{"formula": "In3Zr5", "sg": "#69", "case": "(110) surface plane, 10.2 Å film", "xc": "r2SCAN", "mean distance to the nearest neighbour [Å]": 3.050, "distance between the film's outermost nuclei [Å]": 7.940, "shortest distance between two atoms [Å]": 2.999}
{"formula": "RbBrF2", "sg": "#166", "case": "(11-20) surface plane, 4.6 Å film", "xc": "HSE06", "mean distance to the nearest neighbour [Å]": 2.140, "distance between the film's outermost nuclei [Å]": 2.542, "shortest distance between two atoms [Å]": 1.954}
{"formula": "Y4MgTe5", "sg": "#87", "case": "(100) surface plane, 9.6 Å film", "xc": "r2SCAN", "mean distance to the nearest neighbour [Å]": 2.946, "distance between the film's outermost nuclei [Å]": 9.364, "shortest distance between two atoms [Å]": 2.788}
{"formula": "Y4Ag", "sg": "I4/mmm", "case": "(101) surface, 6.9 Å film", "xc": "r2SCAN", "mean distance to the nearest neighbour [Å]": 3.090, "distance between the film's outermost nuclei [Å]": 5.436, "shortest distance between two atoms [Å]": 2.844}